Calculated properties

PBEsol run on YAl2CNO in No. 166 finished: E_f = -1.6 eV atom⁻¹
r²SCAN run on Sc2ZrS4 in No. 65 finished: E_f = -2.1 eV atom⁻¹
r²SCAN run on CuAgGaAlO4 in No. 82 finished: E_f = -1.7 eV atom⁻¹
r²SCAN run on Ga3PSb2 in No. 156 finished: E_f = -0.2 eV atom⁻¹
r²SCAN run on LaAl2Sb in No. 123 finished: E_f = -0.4 eV atom⁻¹
RPA@r²SCAN run on CaMg2Ga2N4 in Cm finished: E_f = -0.8 eV atom⁻¹
PBEsol run on K2InH5 in No. 123 finished: E_f = -0.1 eV atom⁻¹
HSE06 run on Hf2CrN in No. 194 (remark: not the ground state; doubtful) finished: E_f = -0.7 eV atom⁻¹
PET-OMAD-S (machine-learned potential) run on BeZn3S2Se2 in No. 38 finished: E_f = -0.8 eV atom⁻¹
LDA run on CoNiZnGe in No. 119 (remark: doubtful: it includes the strain energy of another functional's geometry) finished: E_f = -0.3 eV atom⁻¹
LDA run on Ge2SSe3 in No. 8 (remark: doubtful: it includes the strain energy of another functional's geometry) finished: E_f = -0.2 eV atom⁻¹
LDA run on CoIn2Cu in P4/mmm (remark: not the ground state; doubtful: it includes the strain energy of another functional's geometry) finished: E_f = 0.1 eV atom⁻¹
optB88-vdW run on Bi2Se5 in No. 43 (remark: doubtful: it includes the strain energy of another functional's geometry) finished: E_f = -0.1 eV atom⁻¹
r²SCAN run on Rh2NiZn4 in No. 139 finished: E_f = -0.4 eV atom⁻¹
optB88-vdW run on SrAu2Al in No. 166 finished: E_f = -0.7 eV atom⁻¹
LDA run on Au3TaS4 in No. 215 finished: E_f = -0.4 eV atom⁻¹
vdW-DF2 run on BaCaMg in No. 74 finished: E_f = -0.1 eV atom⁻¹
r²SCAN run on HfZrTiN2 in No. 160 finished: E_f = -1.6 eV atom⁻¹
LDA run on YZn2Al2 in No. 139 (remark: doubtful: it includes the strain energy of another functional's geometry) finished: E_f = -0.4 eV atom⁻¹
PBEsol run on Cd2SrWO6 in No. 12 finished: E_f = -1.9 eV atom⁻¹
LDA run on RuCu in No. 123 finished: E_f = 0.4 eV atom⁻¹
PBEsol run on SnPb5Si4Ge2 in Cm finished: E_f = 0.3 eV atom⁻¹
LDA run on Ta4Nb3W in P4/mmm (remark: doubtful: it includes the strain energy of another functional's geometry) finished: E_f = 0.0 eV atom⁻¹
HSE06 run on Rb2K3AgO2Te in No. 25 finished: E_f = -1.0 eV atom⁻¹
TM run on Zr6HfAl in No. 187 finished: E_f = -0.1 eV atom⁻¹
r²SCAN run on Cd3Pt4Zn in No. 139 finished: E_f = -0.4 eV atom⁻¹
WC run on MgZn4S3Te2 in No. 119 (remark: doubtful: it includes the strain energy of another functional's geometry) finished: E_f = -0.7 eV atom⁻¹
LDA run on CdMgZnS3 in No. 9 (remark: doubtful: it includes the strain energy of another functional's geometry) finished: E_f = -1.0 eV atom⁻¹
r²SCAN+SOC run on WTi3C4 in No. 38 finished: E_f = -0.2 eV atom⁻¹
LDA run on InGa2Se2 in No. 160 finished: E_f = -0.3 eV atom⁻¹
LDA run on Al4PAsSb2 in No. 82 (remark: doubtful: it includes the strain energy of another functional's geometry) finished: E_f = -0.3 eV atom⁻¹
PET-OMat-S (machine-learned potential) run on Ca3Ga2As4 in No. 15 finished: E_f = -0.8 eV atom⁻¹